Computed values

- CoSi2 (Fm-3m), free-standing 1.24 nm thick (100) film, 9 atomic layers, both faces Si-terminated, with 7.1 Cl atoms/nm² adsorbed in an ordered layer on the top face: r2SCAN relaxed interlayer spacing (layers 1 and 2 from the top) 1.245 Å, relaxed interlayer spacing (layers 2 and 3 from the top) 1.388 Å, relaxed interlayer spacing (layers 3 and 4 from the top) 1.316 Å